Calculated properties

bare W(110), reaction [C3H7O]* + Hf(NMe2)4 → NMe2* + [C3H7O]Hf(NMe2)3 (Hf(NMe2)4 = tetrakis(dimethylamido)hafnium) at a full inhibitor layer of isopropanol (bound by iPrOH → C3H7O* + ½ H2; 4.0 per nm²), less one molecule per cell,, 1.48 nm² cell, gas at 10 Pa by transition-state theory on r²SCAN+rVV10 (remark: not checked against measurements; from a constrained structure, not a true saddle; with estimated vibrations) => log10(A / s⁻¹) for the reaction from the adsorbed state at 250 °C 8.5, lg(k/s⁻¹) for the reaction starting from the adsorbed state, 250 °C -3.0
CH2CHCH2 adsorbed on Co/Si-terminated CoSi(100) precovered with 13.7 Si per nm², 1.17 nm² cell by rev-vdW-DF2 (remark: the surface itself rearranges; the layer rearranges into a higher form than its reference, and a lower one may exist) => q_Bader(ads) -1.78 e, change in work function due to adsorption -0.17 eV, top harmonic vibrational frequency of the adsorbed species 2959 1/cm
SiF₃N(CH₃)₂ on the Si-terminated (021) facet of TiSi₂ in the C49 structure (axis convention a < c < b) by rev-vdW-DF2 (remark: this method missed its lab check on binding energies) => free energy of adsorption with harmonic vibrational contributions at 200 °C and 10 Pa 0.78 eV, free energy of adsorption with harmonic vibrational contributions at 300 °C and 10 Pa 1.04 eV, free energy of adsorption with harmonic vibrational contributions at 400 °C and 10 Pa 1.30 eV
Cu (Fm3̄m), under a constant hydrostatic pressure of 4 GPa, in tension along [111], other stresses relaxed, stress and strain counted from the hydrostatic state by r2SCAN (remark: past the first instability in r2SCAN) => tensile Cauchy stress σ at a strain of 12.5% 22.6 GPa, tensile Cauchy stress σ at a strain of 15% 24.9 GPa, tensile Cauchy stress σ at a strain of 17.5% 26.4 GPa, tensile Cauchy stress σ at a strain of 18.1% 26.6 GPa, tensile Cauchy stress σ at a strain of 18.8% 26.9 GPa, tensile Cauchy stress σ at a strain of 20% 27.3 GPa
WSi₂ (I4/mmm), Pt in solid solution, rich limits set by the pure elements or spontaneous vacancies, ignoring other compounds by r2SCAN (remark: not checked against measurements; may not be converged with the cell's size; this route is in doubt) => activation energy for interstitial diffusion at equilibrium under W-rich conditions, referenced to the most stable site 6.40 eV, activation energy for interstitial diffusion at equilibrium under Si-rich conditions, referenced to the most stable site 6.78 eV
Al (Fm-3m), Ti on Al's site at the 1/2⟨110⟩ edge dislocation, Burgers vector 1/2⟨110⟩, line along ⟨112⟩, glide plane (111), one defect per 9.8 Å of line by r²SCAN on PBEsol geometries (remark: this method missed its lab check; only the best place tried, as it's hardly bound or is repelled) => binding energy to the dislocation (positive = attractive) 0.00 eV
tetragonal (P42/nmc) Hf0.5Zr0.5O2, clamped to the polar phase's (111) plane at -1% biaxial strain, in its own lowest orientation, one quasi-random Hf16Zr16O64 cell by PBEsol (remark: not checked against measurements) => computed band gap E_g 4.21 eV
Mo 4-mer on clean Si(100) reconstructed p(2×2) with buckled dimers, lowest flat-lying form by r²SCAN+rVV10 (remark: an atom lies within the surface; the flat form isn't level) => shortest Mo-Mo distance in the cluster 2.25 Å, shortest interatomic distance to Si in the surface 2.38 Å, net Bader charge of the cluster 1.01 e, cluster-projected net spin moment, Hirshfeld scheme 0.2 μ_B, cluster–support adhesion energy, E_adh (gas-phase cluster fixed in the adsorbed geometry as reference, positive for binding) 11.45 eV
diamond-cubic Ge (Fd-3m), N on Ge's site next to Si on Ge's site, net spin 1 μB at charge 0 and 0 μB at charge -1 by HSE06 => (−1/0) defect level above the top of the valence band 0.30 eV, (−1/0) defect level below the bottom of the conduction band 0.49 eV
t-HfO₂, Fᵢ center by DD-RSH-CAM (remark: a lower state may be missing; a further charge may be stable; this method missed its lab check) => highest stable charge state 4 e, minimum stable charge state -1 e
polar orthorhombic (Pca21) Hf0.5Zr0.5O2 with Y on 6.25% of the cation sites and compensating vacancies on 1.56% of the O sites, (111) film at +3% biaxial strain, one quasi-random Hf15Zr15Y2O63 cell, single domain, axis 1 the long one and 3 along the polarization as counted from fluorite by LDA (remark: not checked against measurements) => d33,f (clamped film, out-of-plane) 2.90 pm/V
vacuum-separated Hf₀.₅Zr₀.₅O₂ (110) slab containing 8 cation planes and constructed from the non-centrosymmetric orthorhombic structure (space group Pca2_1), polar axis c, Hf and Zr in alternate planes, with 3 × (O replaced by 2 F) on each face per 37 Å² cell by r²SCAN+rVV10 (remark: not checked against measurements; it may have no barrier to the lower form; only metastable) => mean bond length of F bound to 2 cations (inside the film) 2.16 Å, mean Bader charge of F bound to 2 cations (inside the film) -0.80 e
amorphous indium gallium zinc oxide with an atomic ratio of In:Ga:Zn = 1:1:2, O atom (bonded to 1 In and 3 Zn; 3.94 Å from the defect) at interstitial H (charge -1; as a hydroxyl; nearest metals Zn at 2.3 Å, In at 2.5 Å, In at 2.8 Å, Zn at 2.8 Å and Ga at 3.1 Å) by LAK on r²SCAN geometries (remark: such values missed their lab check; a learned potential made the glass; it may ionize in a larger cell; metals trap two of the electrons, and in HSE06 such forms are almost never as stable as charge +1; includes a lasting rearrangement of the glass) => C_Q (e²qQ/h) of ¹⁷O -2.80 MHz
gas-phase dissociative ionization e⁻ + AlMe2(OSiH3) → AlMe2⁺ + SiH3O + 2 e⁻ by B2GP-PLYP-D3(BJ)//ωB97X-D3(BJ) (remark: not checked against measurements) => thermodynamic threshold energy at 0 K 12.06 eV
α-Al₂O₃ (R3̄c), (N_O–C_O) defect complex, charge 0, spin 1/2, about C1 symmetry, nucleus: Al with 5 O at 1.84 to 2.01 Å and 1 N at 1.92 Å, 2.81 Å from the atom with the most spin by r²SCAN on HSE06 geometries => Voronoi atomic spin population ρ 0.018 electrons
SrPtAs (P6₃/mmc), r2SCAN structure by r2SCAN => areal ballistic conductance for transport normal to the (0001) plane 0.158 ×10¹⁵ S/m², areal ballistic conductance for transport normal to the (101̄0) plane 0.597 ×10¹⁵ S/m², areal ballistic conductance for transport normal to the (112̄0) plane 0.619 ×10¹⁵ S/m², areal ballistic conductance for transport normal to the (101̄1) plane 0.558 ×10¹⁵ S/m²
α-cristobalite SiO₂(101) surface with 4.9 single silanol groups per nm², O atom (in C3H10NOSi; bonded to H and Si; accepting an H bond from O, donating an H bond to O) of the adsorbed product of the step O-SiMe2(NMe2)* + H2O → O-SiMe(NMe2)(OH)* + CH4 (earlier: SiMe2(NMe2)2 binds at O-H and loses NMe2 as HNMe2), coverage 0.61 per nm² by PBEsol ΔSCF on r²SCAN+rVV10 geometries (remark: its lab check passed, but had no case like this; the product may have lower forms) => O 1s BE (vs. E_vac of the adsorbate-free surface, one-point calibration to experiment) 538.16 eV, O 1s core-level shift with respect to the substrate line 0.22 eV
thermal ALD of NiAl on Al/Ni-terminated NiAl(110) from Ni(CH2CHCH2)Cp, then AlI3, then H2, doses: 10 Pa for 2 s then 100 Pa for 10 s then 100 Pa for 10 s, with 5 s purges by a mean-field microkinetic model on r²SCAN+rVV10//rev-vdW-DF2 (worse than guessing on published processes) (remark: this model missed its lab check; the model has no sink for the precursor's carbon, so any that stays limits growth; no growth of NiAl, with solid C favoured; that may be false, as this functional puts deposition too far uphill; not yet steady) => net growth per cycle (GPC) of Al at 100 °C 0.00 atoms/nm², net growth per cycle (GPC) of Ni at 100 °C 0.037 atoms/nm²
ReAl₁₂ (Im3̄), r2SCAN structure by LAK => areal ballistic conductance for transport normal to the (001) plane 0.300 ×10¹⁵ S/m², areal ballistic conductance for transport normal to the (110) plane 0.316 ×10¹⁵ S/m², areal ballistic conductance for transport normal to the (111) plane 0.314 ×10¹⁵ S/m²
gaseous WO(OiPr)4 by PBE0-D3(BJ) => μ 2.52 D, highest occupied molecular orbital eigenvalue, ε_HOMO -7.79 eV, computed ε_LUMO − ε_HOMO 5.91 eV, ZPE correction to the electronic energy 1041.2 kJ/mol, S° at T = 298 K 706 J/(mol K), harmonic wavenumber of the most intense infrared absorption 1021 1/cm
4H-SiC, Mg_C center, 4H polytype, quasi-cubic (k) C site, neutral, Mg relaxed off the site, like an interstitial beside a vacancy, 1e20 defects/cm³, 300 K, relaxation-time approximation by HSE06 (partly with r²SCAN force constants) + T-matrix and Boltzmann transport (remark: the same calculation in r2SCAN missed its lab check; from a small supercell, whose images affect the defect strongly) => frequency up to which the spectral thermal conductivity integrates to 50% of κ_lat 2.4 THz, phonon mean free path (MFP) at which cumulative κ reaches 50% of the total 2900 nm
zinc blende AlN with Sc on 41.7% of the cation sites, stress-free, one quasi-random Al28Sc20N48 cell by r2SCAN => a 4.579 Å
sublimation 1/2 Sn2(NEt2)2(Me)4Cl2(s) → SnC6ClH16N(g), molecular crystal, space group C2/c, 4 formula units per primitive cell by r²SCAN+rVV10//rev-vdW-DF2 (remark: the same calculation in rev-vdW-DF2 missed its lab check on differences between like compounds) => electronic sublimation energy (no vibrational corrections) 114.8 kJ/mol, estimated sublimation enthalpy ΔH_sub at 298 K (static ΔE_sub − 2RT) 109.9 kJ/mol
O interstitial in amorphous In-Zn-O (In:Zn = 1:5), at a site where it rests at charge 0 as a peroxide ion, with O bonded to Zn at 1.99 Å, Zn at 2.01 Å, Zn at 2.30 Å, and O bonded to Zn at 1.96 Å, Zn at 2.05 Å by HSE06 (remark: a learned potential made the glass; not checked against measurements, and a related check on crystals missed; a single hole may be bound too weakly; one site in one model) => (−1/0) defect level below the bottom of the conduction band -0.15 eV, (−2/−1) defect level below the bottom of the conduction band 0.87 eV, (−1/0) defect level above the top of the valence band 2.11 eV, (−2/−1) defect level above the top of the valence band 1.08 eV
gas-phase reaction Si(CH3)3(N(CH3)2) + Si(OCH3)(OSiH3)3 → Si(CH3)3(OCH3) + Si(OSiH3)3(N(CH3)2), second reactant: a molecular model of a methoxy group; surface modeled: silica by ωB97M-V//ωB97X-D3(BJ) (remark: not checked against measurements) => enthalpy of reaction at 298 K -6.1 kJ/mol, Δ_rG(100 °C, 1 bar) -4.2 kJ/mol, Δ_rG(200 °C, 1 bar) -4.0 kJ/mol, Δ_rG(300 °C, 1 bar) -3.9 kJ/mol, Δ_rG(400 °C, 1 bar) -3.8 kJ/mol
amorphous In-Ga-Zn oxide (In:Ga:Zn = 2:3:1), In atom (neighbours O at 2.06, 2.08, 2.10 and 2.16 Å; nearest metal Ga at 3.19 Å; 4.06 Å from the defect) at an O vacancy (charge +1; the missing O was bonded to 1 In, 1 Ga and 1 Zn; nearest metals Ga at 1.7 Å, Zn at 2.0 Å, In at 2.1 Å, In at 3.2 Å and Zn at 3.5 Å) by HSE06 on r²SCAN geometries (remark: not checked against measurements; a learned potential made the glass; this method's Ga and In couplings were 30 to 70% too small in two measured radicals; the isotropic part lacks core polarization; this form is never the stable one in HSE06) => isotropic ¹¹⁵In HFCC 198 MHz, smallest-magnitude principal value of the ¹¹⁵In hyperfine tensor 194 MHz, ¹¹⁵In A-tensor principal value (middle by absolute value) 194 MHz, principal hyperfine parameter A_ii of ¹¹⁵In (largest in magnitude) 206 MHz
CH₃C(O)NCH + O → CH₃C(O)NC + OH reaction with all species adsorbed on Ru(101̄5) by optB88-vdW//rev-vdW-DF2 (remark: not checked against measurements) => reaction energy at infinite separation of the adsorbed species 0.00 eV
OH-terminated amorphous Ta₂O₅ (4.7 OH nm⁻²), reaction O-H* + HfCp2Cl2 → O-Hf(C5H5)Cl2* + CpH (HfCp2Cl2 = dichlorobis(cyclopentadienyl)hafnium), 1.27 nm² cell by HSE06-D3(BJ)//r²SCAN+rVV10 (remark: r2SCAN+rVV10 missed its lab check on barriers; one patch of a glass that a learned potential made; the slab has a lower form) => activation barrier from the adsorbed state 1.22 eV, apparent barrier (transition state vs. separated reactants) -0.52 eV
gas-phase reaction Ir(NH₂)⁺ → Ir + NH₂⁺ by ωB97M-V//ωB97X-D3(BJ) (remark: not checked against measurements) => dissociation energy D_0 6.17 eV
the reaction O2* → 2 O* on Si-terminated Mo3Si(110) by rev-vdW-DF2 (remark: this method missed its lab check; it probably has a faster way to split) => activation energy from the adsorbed reactant 0.02 eV, TS energy vs. gas-phase reactant -2.48 eV
amorphous indium gallium zinc oxide with an atomic ratio of In:Ga:Zn = 5:1:6, In atom (bonded to 5 O; 3.72 Å from the defect) at an O vacancy holding one H (charge +1; as H on metal; the missing O was bonded to 1 In, 1 Ga and 2 Zn; nearest metals Ga at 1.8 Å, Zn at 2.0 Å, In at 2.1 Å, Zn at 2.7 Å and Zn at 3.0 Å) by LAK on r²SCAN geometries (remark: such values missed their lab check, which had only other elements; a learned potential made the glass) => QCC C_Q for In-115 274 MHz
a-InGaZnO₄ cooled at a rate of 3 × 10¹² K/s, O atom (bonded to 3 In and 1 Zn; 3.27 Å from the defect) at interstitial H (charge -1; as H on metal; nearest metals Zn at 1.6 Å, In at 1.8 Å, In at 3.4 Å, In at 3.4 Å and Zn at 3.4 Å) by r2SCAN (remark: not checked against measurements; a learned potential made the glass; usually not the lowest form at this charge; includes a lasting rearrangement of the glass; without the cell's charged background, about 0.2 eV higher per unit of positive charge; with the core hole its sign may differ) => initial-state O 1s core-level shift (CLS) from the mean O binding energy in the defect-free film -0.40 eV, defect-induced initial-state shift in the O 1s binding energy of the same atom -0.24 eV